Simulation summary

| Compound | Space group | Case | Theory | Formation energy from the elements [eV atom⁻¹] | measured |
|---|---|---|---|---|---|
| SnZn8Ag16Si7O32 | P1, no. 1 | - | r2SCAN | -1.52 | - |
| Ru2MgSi | Fm-3m, no. 225 | - | r2SCAN | -0.36 | - |
| Sc2Se2S | C2/m, no. 12 | - | r2SCAN | -2.04 | - |
| FeCuAg2O4 | C2/m, no. 12 | - | r2SCAN+U | -0.81 | - |
| MgCa7Ge16O40 | Cm, no. 8 | - | r2SCANh | -2.27 | - |
| NiY15Ge16O56 | Cm, no. 8 | - | r2SCAN | -2.75 | - |
| Li4Ba3Si8 | C2/m | - | r2SCAN+rVV10 | -0.40 | - |
| Ba3AgCr4(PO4)8 | P1 | - | r2SCAN+U | -2.49 | - |
| Ag32F | Pm-3m | no spin | r2SCAN | -0.04 | - |
| Si28C3As | I-43m, no. 217 | - | B3LYP | 0.18 | - |
| ScZn2SbO6 | R3, no. 146 | - | r2SCAN+rVV10 | -2.24 | - |
| Sn2Ga4RuGd2 | I4/mmm, no. 139 | - | r2SCAN | -0.58 | - |
| DyNaO2 | C2/c, no. 15 | - | r2SCAN | -3.08 | - |
| CdSr3S4 | P-43m, no. 215 | - | r2SCAN | -1.76 | - |
| NiPt15Si8 | I-4m2 | - | r2SCAN | -0.75 | - |
| HfSc5N6 | C2/m, no. 12 | - | r2SCAN | -2.19 | - |
| SnMgN2 | Pna2_1, no. 33 | - | r2SCANh | -0.49 | - |
| Ga2ZnGeN4 | Pmn2_1, no. 31 | - | HSE06+D3 | -0.50 | - |
| Pb3RhMn2 | Cmmm, no. 65 | - | r2SCAN | -0.01 | - |
| AlSmCaO4 | I4mm, no. 107 | - | r2SCAN+rVV10 | -3.56 | - |
| rock-salt CdSe | - | - | B3LYP | -0.57 | CdSe (α (hexagonal), P63mc): formation enthalpy -136 kJ/mol, or -0.705 eV/atom (298 K) |
| C-type Sc2O3 | - | treated as non-magnetic | r2SCAN+rVV10 | -3.91 | Sc2O3 (Ia-3): formation enthalpy -1918.8 kJ/mol (298 K) |
| Al4CdO7 | C2/c, no. 15 | - | HSE06 | -2.80 | - |
| ZnEr2Ge3 | P6/mmm, no. 191 | - | r2SCAN | -0.58 | - |
| Zn3Pt4Hf | Pmma, no. 51 | - | r2SCAN | -0.81 | - |
| SmAl3(BO3)4 | R32 | - | r2SCAN | -3.08 | - |
| ZnCd8Mg7Te8Se8 | P1, no. 1 | - | HSEsol | -0.88 | - |
| CdTi53C27N27 | P1, no. 1 | - | r2SCAN | -1.44 | - |
| SrCa3Si4 | Pmm2 | - | r2SCAN | -0.58 | - |
| 3R-AgNiO2 | R-3m | - | r2SCAN | -0.80 | - |
| HoTlS2 | R-3m, no. 166 | - | r2SCAN+rVV10 | -1.74 | - |
| GaDy3O6 | Cmc2_1, no. 36 | - | r2SCAN+rVV10 | -3.55 | - |